First-principles data

compound  space group  case  functional  hydrogen–carbon bond distance in the defect center [Å]
4H-SiC  #186  Mg dopant on a Si site next to a H interstitial (Mg<sub>Si</sub>–H<sub>i</sub>), 4H polytype, charge state -1, point group Cs  RPBE at r2SCAN's lattice  1.099